Simulation summary

Ba1 O6 Ta2 in P4/mmm | r²SCAN | volume: 14.1 Å^3/atom
Pt3 Y3 Zr2 in P63/mcm | r²SCAN | modulus of rigidity (G): 28 GPa | Young's modulus (Y): 77 GPa